First-principles data

Formula, System, Theory, Result
third transition state of the In-As cleavage reaction in the aqueous etching of InAs by H3PO4 (modeled with the InCl2(H2O)-AsH2 cluster), "3 further explicit waters, etchant at 1 mol/L, a path on which the metal first binds the new group; at this point: In-As breaks", B3LYP-D4/C-PCM, In–As distance to the leaving group 3.699 Å; magnitude of the imaginary vibrational frequency 62 cm⁻¹
intermediate in the aqueous cleavage of the In-As bond of InCl2(H2O)-AsH2 (a cluster model of InAs) by acid hydrolysis with H3O⁺, "3 further explicit waters, etchant at 1 mol/L, hydrolysis; at this point: with the bond whole and no new group other than water on the metal", B3LYP-D4/C-PCM, In–As distance to the leaving group 2.721 Å
intermediate (INT) along the aqueous-phase pathway for In–As bond breaking by the OH⁻ anion in the InCl2(H2O)-AsH2 cluster model of InAs, "3 further explicit waters, etchant at 1 mol/L, hydrolysis; at this point: with the bond whole and no new group other than water on the metal", B3LYP-D4/C-PCM, In–As distance to the leaving group 2.862 Å
third transition state in the aqueous cleavage of the In-As bond of In(OH)2(H2O)-AsH2 (a cluster model of InAs) by acetic acid, "3 further explicit waters, etchant at 1 mol/L, a path on which the metal first binds the new group; at this point: In-O breaks", B3LYP-D4/C-PCM, In–As distance to the leaving group 2.739 Å; magnitude of the imaginary vibrational frequency 58 cm⁻¹
intermediate in the aqueous oxidation of the In-As bond of In(OH)2(H2O)-AsH2 (a cluster model of InAs) by HO2⁻, "3 further explicit waters, etchant at 1 mol/L, multistep oxidation; at this point: with the bond whole and no new group other than water on the metal after the oxidant has split", B3LYP-D4/C-PCM, In–As distance to the leaving group 3.023 Å
intermediate (INT) along the aqueous-phase pathway for In–As bond breaking by the OH⁻ anion in the In(OH)2(H2O)-AsH2 cluster model of InAs, "3 further explicit waters, etchant at 1 mol/L, hydrolysis; at this point: with the bond broken and no new group other than water on the metal", B3LYP-D4/C-PCM, In–As distance to the leaving group 4.134 Å